According to r2SCAN meta-GGA, tetragonal LiBGeS4 (I-4) (ordering with I-4 symmetry, 78% of pairs unlike) has a density of 2.782 g/cm³, a mean distance to the nearest neighbour of 2.036 Å, a lattice constant a of 5.463 Å and a lattice constant c of 26.23 Å.
At the r2SCAN meta-GGA level, rhombohedral MnFeCo4Ga2 (R-3m) (ordering with R-3m symmetry, 50% of pairs unlike) shows a density of 8.721 g/cm³, a mean distance to the nearest neighbour of 2.450 Å, a lattice constant a of 4.017 Å and a lattice constant c of 39.73 Å.
At the DFT (PBEsol) level, orthorhombic Cd4LaZn (Pmma) shows a density of 8.120 g/cm³, a mean distance to the nearest neighbour of 2.802 Å, a lattice constant a of 7.851 Å, a lattice constant b of 4.448 Å, a lattice constant c of 7.659 Å and a mean distance from the Cd site to its first shell of neighbours of 3.142 Å.
According to DFT (PBEsol), rhombohedral PTlF6 (R-3) has a density of 3.398 g/cm³, a mean distance to the nearest neighbour of 1.773 Å, a lattice constant a of 6.222 Å, a lattice constant c of 15.27 Å and a mean distance from the P site to its 6 nearest neighbours of 1.630 Å. Experiment gives PTlF6 (cubic, Fm-3m) a density of 4.6 g/cm³.